Calculated properties

formula  symmetry  system  functional  remark  result
PbSn2S2Se  Cmc21, orthorhombic  (100) surface, 11.3 Å film  r2SCAN meta-GGA  doubtful: it includes the strain energy of another functional's geometry  surface energy per unit area 0.1 J/m²
Ge2Si7C  R3m  (11-20) surface, 5.6 Å film  DFT (PBEsol)  -  surface energy per unit area 1.0 J/m²
Rb2PdN2O4Cl2  Cmce  S substituting for O, 1 in 16  r2SCAN meta-GGA  -  substitution energy 1.9 eV
Co5InAl4  P4/mmm, tetragonal  (101) surface, 5.6 Å film  DFT (PBEsol)  -  surface energy per unit area 2.6 J/m²
In3Sn5  Pmmm, orthorhombic  neutral V_In center (next to 4 In and 8 Sn), 32-atom cell  DFT (PBEsol)  -  avg. 1NN radial relaxation around the defect (+ outward, − inward) -0.095 Å; maximum host-atom displacement Δr_max 0.177 Å
Ga8Sn  I4/mmm  -  SevenNet-0 (machine-learned potential)  -  modulus of rigidity (Hill average) 1.34 GPa; E_Hill 3.98 GPa; elastic tensor component C11 48.81 GPa; elastic tensor component C12 47.32 GPa; elastic tensor component C13 43.97 GPa; elastic tensor component C33 43.80 GPa
Ag2PbSnCl6  R3, rhombohedral  neutral V_Cl center (site 1 of 2), 30-atom cell  HSE06 hybrid DFT  -  net spin magnetization integrated over the cell 1 μB; maximum spin magnetic moment on a single atom 0.122 μB
Y2CuGa  -  film with its surfaces parallel to the (110) planes, about 7 Å thick, with In for the outermost Ga  r2SCAN meta-GGA  -  work function Φ 3.9 eV